Simulation summary

Crystal & Space group & System & Method & Remark & Result \\
\hline
wurtzite Al$_{0.83}$Sc$_{0.17}$N doped with 16.7% In on the cation sites & - & stress-free, one quasi-random Al32Sc8In8N48 cell, lowest unconstrained path found for polarization reversal in 48 formula units & r2SCAN+rVV10 & not checked against measurements & switching barrier 83.7 meV per formula unit \\
dried amorphous SiO2, with strained, exposed Si and 1.4 free OH per nm² & - & surface Si atom (bonded to 4 O, and to O of the adsorbate; 1.5 Å below the adsorbate-free surface's top heavy atom) beside intact adsorbed BuPO3H2, coverage 0.69 per nm² & HSE06 ΔSCF on r2SCAN+rVV10 geometries & its lab check passed, but had no case like this; one small patch, and a learned potential made the glass; the surface is metastable, as it has a lower form; at best metastable, as a reacted form is lower & core-level Si 2p3/2 binding energy (from the vacuum level of the adsorbate-free surface, calibrated to one measured line) 109.69 eV; core-level Si 2p3/2 binding-energy shift (relative to the substrate's own line) 0.84 eV \\
amorphous In-Zn-O with In:Zn = 5:1 & - & In atom (neighbours O at 2.15, 2.16, 2.18, 2.20, 2.22 and 2.27 Å; nearest metal In at 3.04 Å; 5.94 Å from the defect) at an O vacancy holding one H (charge 0; as H on metal; the missing O was bonded to 3 In and 1 Zn; nearest metals Zn at 2.1 Å, In at 2.1 Å, In at 2.2 Å, In at 2.4 Å and In at 3.4 Å) & HSE06 on r2SCAN geometries & not checked against measurements; a learned potential made the glass; it may ionize in a larger cell; this method's Ga and In couplings were 30 to 70% too small in two measured radicals; the isotropic part lacks core polarization; this form is never the stable one in HSE06 & isotropic ¹¹⁵In hyperfine coupling 46.1 MHz; principal ¹¹⁵In hyperfine value (smallest in size) 45.2 MHz; principal ¹¹⁵In hyperfine value (middle in size) 45.6 MHz; principal ¹¹⁵In hyperfine value (largest in size) 47.4 MHz \\
CH$_{2}$-bridged OSG (SiCOH) with CH$_{2}$ at 25% of the bridging sites (modeled as Si$_{32}$C$_{16}$O$_{48}$H$_{32}$) & - & reaction Si-O + HCl → Si-Cl + H-O of one molecule with one Si-O bond, at one 1.63 Å bond picked for a low transition state, with the attacked Si bonded to 3 O and 1 C, and the leaving O to 2 Si at an angle of 130° to the bond, in the product & r2SCAN+rVV10 & the glass is a bond-switching model; the attacked bond doesn't fully break & distance from the attacked Si to the leaving O 2.04 Å; distance from the attacked Si to the molecule's Cl 2.16 Å; distance from the molecule's Cl to the transferred H 2.67 Å; distance from the leaving O to the transferred H 1.00 Å \\
clean (10$\bar{1}$0) surface of AlN & - & C atom (bonded to 2 H and C, and to Al of the surface) of intact adsorbed C2H4, coverage 1.08 per nm² & r2SCAN on r2SCAN+rVV10 geometries & - & Bader charge of C (ground state) -0.63 e; Bader charge of C (with the core hole, counting its charge) -1.29 e; adsorbate's gain of Bader electrons with the core hole (which overstates the charge transfer) 0.30 \\
amorphous Al$_{2}$O$_{3}$ with 7.2 OH/nm² & - & reaction O-H* + MoO2Br2 → O-MoOBr2(OH)*, 1.11 nm² cell, gas at 10 Pa & transition-state theory on r2SCAN+rVV10 & this method missed its lab check on sticking probabilities; includes a surface proton's move; one patch of a glass that a learned potential made; the slab has a lower form; with estimated vibrations & log10 of the prefactor of the reaction from the adsorbed state in s⁻¹ (250 °C) 13.3; log10 of the rate constant of the reaction from the adsorbed state in s⁻¹ (250 °C) 4.2 \\
a-Si$_{3}$N$_{4}$ surface bearing 4.3 NH$_{2}$ groups and 4.3 NH groups per nm² & - & reaction N-H* + MoOF4 → N-MoF4(OH)*, 1.16 nm² cell & rev-vdW-DF2//r2SCAN+rVV10 & not checked against measurements; its edge-sharing tetrahedra may be unusually reactive; one patch of a glass that a learned potential made; the slab has a lower form & reaction energy (from the separated reactants to the adsorbed products) -0.20 eV \\
monoclinic ZrO2 & P21/c & interstitial C, charge +4, atom: O with 1 C at 1.29 Å and 3 Zr at 2.28 to 2.39 Å, 1.3 Å from the defect & HSE06 ΔSCF on r2SCAN geometries & such values missed their lab check & core-level O 1s binding-energy shift (relative to the same site in the perfect crystal) 4.47 eV; core-level O 1s binding-energy shift (relative to the mean over O's sites in the perfect crystal) 4.22 eV \\
clean (110) surface of RuO$_{2}$ & - & surface O atom (bonded to 3 Ru; 1.2 Å below the surface's top heavy atom; one of 12 alike) & r2SCAN+rVV10 & - & shortest bond length O-Ru 1.95 Å; longest bond length O-Ru 1.97 Å \\
gas-phase dissociative electron attachment e⁻ + GaF3(OMe2) → GaF2(OMe2)⁻ (as loosely held pieces) + F & - & - & PBE0-D3(BJ)//ωB97X-D3(BJ) & not checked against measurements & thermochemical threshold energy at 0 K 3.06 eV \\
wurtzite ZnO & P6$_{3}$mc & N replacing O (NO), charge +1, spin 1, about C1 symmetry & DD-PBE0 on HSE06 geometries & such values missed their lab check; this charge is never the stable one; not corrected for spin contamination & zero-field splitting D (spin-spin part only) 31606 MHz; size of the zero-field splitting E (spin-spin part only) 393 MHz \\
InGaZnO$_{4}$ with an amorphous structure & - & O atom (neighbours Ga at 1.86 Å (which has 5 O), Zn at 2.13 Å (5 O), In at 2.23 Å (6 O), In at 2.34 Å (6 O)), defect-free, quenched sample 6, 1 eV broadening, energy scale calibrated to ZnO's measured peak & r2SCAN with a full core hole & not checked against measurements; a learned potential made the glass & peak cross-section of the O K-edge absorption (1st of 3 peaks) 1.33 Mb; peak cross-section of the O K-edge absorption (2nd of 3 peaks) 0.54 Mb; peak cross-section of the O K-edge absorption (3rd of 3 peaks) 0.47 Mb \\
NbN & P$\bar{6}$m2 & Cu replacing Nb (CuNb) & optB86b-vdW on r2SCAN geometries & not checked against measurements & solution energy (against bulk Cu and bulk Nb) 3.98 eV \\
aqueous half-reaction [Ru(OH)5(H2O)]⁻ + H⁺ + e⁻ ⇌ [Ru(OH)4(H2O)2]⁻ & - & - & LC-ωPBE-D3(BJ)/SMD//B3LYP-D4 with no outer waters & the same calculation in ωB97M-V/SMD missed its lab check; the method's mean absolute error on like measurements is 0.44 V & standard reduction potential vs SHE 0.43 V \\
the aqueous cleavage of the Si-N bond of Si(NH2)2-NH in the ring Si(NH2)2NH(SiH2NH) (a cluster model of silicon nitride) by acid hydrolysis with H3O⁺ & - & 3 further explicit waters, etchant at 1 mol/L, associative path & r2SCAN-D4/SMD//B3LYP-D4 & this method missed its lab check; in ωB97M-V/SMD it lies below a neighboring minimum, so is no barrier from that side & Gibbs energy of the second transition state relative to the separated reactants (H transfer, 25 °C) -25.4 kJ/mol; Gibbs energy of the third transition state relative to the separated reactants (2 H transfers, 25 °C) -28.0 kJ/mol \\
wurtzite GaN doped with 8.33% In on the cation sites & - & stress-free, one quasi-random Ga44In4N48 cell, uniform polarization reversal through the layered hexagonal structure & r2SCAN+rVV10 & - & volume per cation site (at the transition state) 22.83 Å³; c/a ratio (at the transition state) 1.422; calculated band gap (at the transition state) 1.69 eV \\
gas-phase reaction SeMe(NMe2) → SeMe + NMe2 & - & - & CCSD(T)//PBE0-D3(BJ) & not checked against measurements & bond dissociation enthalpy at 298 K 205.6 kJ/mol \\
the (21-32) twin boundary in hcp Ti & - & - & r2SCAN & this method missed its lab check & grain boundary energy 0.784 J/m²; excess volume per area 0.04 Å \\
OH⁻-induced Si–N bond breaking in water at the Si(OH)-NH vertex of a Si$_{4}$(NH)$_{6}$ cage that represents silicon nitride and carries H at its remaining vertices & - & 3 further explicit waters, etchant at 1 mol/L, associative path & ωB97M-V/C-PCM//B3LYP-D4 & this method missed its lab check; the change with temperature is unreliable; ωB97M-V's Si-N barriers are far below those from measured etch rates & log10 of the Eyring rate per bond in s⁻¹ (80 °C, 1 mol/L of etchant) 3.0 \\
cluster of 3 Ir atoms on Ta(110) & - & unreacted with the surface & r2SCAN+rVV10 & this method missed its lab check & energy of the heaped or upright form less the flat-lying form 3.95 eV \\
single N-for-Si substitution 2.5 Å under the mixed Ni–Si termination of NiSi(111) & - & axes b < a < c & RPBE on rescaled rev-vdW-DF2 geometries & the same calculation in rev-vdW-DF2 missed its lab check on pure metals; metastable, as the impurity lies lower away from the site & substitution energy (N taken from gaseous NH3 minus 3/2 H2, Si returned to solid Si) 4.03 eV; segregation energy (from the like site 4.9 Å deep, negative if this site is favored) -0.07 eV \\
reactant complex of the gas-phase oxidative addition Ru(PhEt) + NH3 → RuH(PhEt)(NH2) & - & triplet; PhEt: ethylbenzene & PW6B95-D3(BJ)//ωB97X-D3(BJ) (ωB97X-V for some structures) & not checked against measurements & enthalpy at 298 K relative to the separated reactants -87.6 kJ/mol \\
Ga$_{2}$O$_{3}$ with an amorphous structure & - & O atom (bonded to 3 Ga; 3.71 Å from the defect) at an O vacancy (charge +2; the missing O was bonded to 3 Ga; nearest metals Ga at 2.4 Å, Ga at 2.5 Å, Ga at 2.6 Å, Ga at 3.5 Å and Ga at 3.5 Å) & HSE06 on r2SCAN geometries & such values missed their lab check; a learned potential made the glass; includes a lasting rearrangement of the glass & quadrupole coupling C_Q of ¹⁷O 4.56 MHz \\
gaseous Li(OH)⁻ & - & doublet, anion of: hydroxolithium & ωB97X-D3(BJ) & more diffuse functions might bind the anion more & harmonic wavenumber (mode 1 of 4 in ascending order) 266 cm-1; harmonic wavenumber (mode 2 of 4 in ascending order) 274 cm-1; harmonic wavenumber (mode 3 of 4 in ascending order) 820 cm-1; harmonic wavenumber (mode 4 of 4 in ascending order) 4031 cm-1 \\